compound; space group; system; method; result
SrIrAs₂; Cmcm; -; r2SCAN; "volume-normalised absorption cross-section of a small spherical particle in water over 400–700 nm 21 μm²/μm³; volume-normalised absorption cross-section of a small spherical particle in water over 700–1350 nm 9.1 μm²/μm³"
Sc₅MgAg₆; Immm; -; r2SCAN; "modulus of rigidity 32.3 GPa; Young's modulus 86.0 GPa; Poisson's ratio ν 0.33; crystal density 6.31 g/cc; B 83.9 GPa; A^U 1.2"
HgCrCl2; C2/m; -; HSE06; magnitude of the largest Cr magnetic moment within atomic spheres 3.31 Bohr magnetons
CsCuNiCl6; C2; -; HSE06; calculated energy band gap 0.96 eV
Cu2PO4; P-1; -; r2SCAN; "resistivity × MFP, worst axis 312 ×10⁻¹⁶ Ω m²; spin polarization of the current 18 %"
α-BaZr(PO₄)₂; -; -; GW (G₀W₀@r²SCAN); calculated energy band gap 7.55 eV
Ba₃Cu₂; P3̄m1; -; r2SCAN; "mean atoms-in-molecules (AIM) charge on Ba 0.94 e; mean atoms-in-molecules (AIM) charge on Cu -1.41 e"
SrAgCdF6; C2; -; r2SCAN; [101̄] hole mass 4.6 m_e
europium oxysulfate (Eu₂O₂(SO₄)); C2/c; -; r2SCAN; "modulus of rigidity 47.4 GPa; Young's modulus 125 GPa; Poisson's ratio ν 0.32; crystal density 6.41 g/cc; B 118 GPa; A^U 0.42"
CsK₂V₃F₁₂; P1̄; -; r²SCAN+U; E_f -3.18 eV/atom
Sr₂Pt₄AuSb₃; P4̄m2; -; r2SCAN; atomic volume 22.8 Å³/atom
Y5Te4S; I4/mmm; -; r²SCAN+rVV10; density of states at the Fermi energy including spin-orbit interaction 0.40 per eV per atom
BaEu₂V₂O₈; R3̄m; -; r2SCAN; electron band mass 2.50 m_e
CrIrTe₄; C2/m; -; r²SCAN+rVV10; "per-atom electron population of the occupied Cr(3d) states 4.9; mean energy of the filled chromium 3d states measured from the Fermi level -1.96 eV; per-atom electron population of the occupied Ir(5d) states 8.1; mean energy of the filled iridium 5d states measured from the Fermi level -2.80 eV; per-atom electron population of the occupied Te(5s) states 1.8; mean energy of the filled tellurium 5s states measured from the Fermi level -11.37 eV"
TaPd₄Pt₄; I4/mmm; -; r2SCAN; "modulus of rigidity 75.6 GPa; Young's modulus 205 GPa; Poisson's ratio ν 0.35; crystal density 16.8 g/cc; B 231 GPa; A^U 0.81"
VNi₄Ge; C2/m; -; r2SCAN; resistivity × MFP, worst axis 23.7 ×10⁻¹⁶ Ω m²
La3CuAl3; C2/m; -; r2SCAN; "bare conduction-electron plasma energy Ep 2.49 eV; unscreened plasma energy (minimum over polarisation directions) 2.11 eV; lowest plasmon energy 12.14 eV; plasmonic quality factor −ε1/ε2 at 633 nm 0.11; solar absorptance at zero transmittance 39 %; T_vis of a 10 nm film 20 %"
LaRuSn; C2/m; -; r2SCAN; "optical reflectivity R at 450 nm 43 %; optical reflectivity R at 550 nm 49 %; optical reflectivity R at 633 nm 51 %; optical reflectivity R at 650 nm 51 %"
Ti6IrTe2; P-62m; -; r2SCAN; "L* (CIELAB colour) 78; CIELAB a* 4; CIELAB b* 3; chroma in the CIE L*a*b* colour space 5"
Ni3PdPt; C2/m; -; r2SCAN; magnetization M 0.62 μ_B/atom
GaCr₂VO₆; R3; -; r²SCAN+U; atomic volume 9.8 Å³/atom
MnRuRhAl; F4̄3m; -; r2SCAN; bulk modulus B0 208 GPa
Ca₄Cu₃Zn₂P₅; P6₃/mmc; -; r2SCAN; "ratio of bulk modulus to shear modulus 1.43; compressional wave velocity 6.11 km/s; sound velocity vT (shear mode) 3.67 km/s; mean sound velocity vm 4.06 km/s; characteristic Debye temperature Θ 457 K; glass limit of κ_lat 1.1 W m-1 K-1"
SnNb₆S₈; P3̄; -; r2SCAN; resistivity × MFP, worst axis 599 ×10⁻¹⁶ Ω m²
Cs₄Np₃Si₄O₁₇; C2/m; -; r2SCAN; "first-neighbor distance r(Si–O) 1.62 Å; first-neighbor distance r(Np–O) 2.01 Å; first-neighbor distance r(Cs–O) 2.99 Å"
Eu₃Ge₅; Cmcm; -; r2SCAN; magnetization M 0.86 μ_B/atom
TiIr2Pt; P4/mmm; 193Ir Mössbauer spectrum; r2SCAN; Ir isomer shift δ (vs. Ir metal) 0.45 mm/s
Zr₃SbSe₈; R3̄m; -; r²SCAN+rVV10; "average atomic basin volume of zirconium from Bader analysis 13.4 Å³; average atomic basin volume of antimony from Bader analysis 18.9 Å³; average atomic basin volume of selenium from Bader analysis 32.6 Å³"
K₂MgSnO₄; I4̄; -; r²SCAN with spin–orbit coupling; "valence-band spin splitting Δv 5 meV; spin splitting of the conduction band 0.00 meV"
Mg3CuSn; Pmma; -; r2SCAN; "hyperbolic bandwidth 0.00 eV; average interband contribution to Im(ε) in the 800–2500 nm range 46"
LiCrW₂O₈; C2/c; -; HSE06; magnitude of the largest Cr magnetic moment within atomic spheres 2.43 Bohr magnetons
Hf₃Cu₂Zn₄; C2/m; -; r2SCAN; "plasma frequency 4.52 eV; Fermi velocity vF (rms) 4.09 ×10⁵ m/s; ρ·λ 10.6 ×10⁻¹⁶ Ω m²; lowest plasma frequency ωp 3.79 eV; maximum plasma frequency 5.54 eV; electrical resistivity times electron mean free path (ρ·λ) for transport along the best axis 7.26 ×10⁻¹⁶ Ω m²"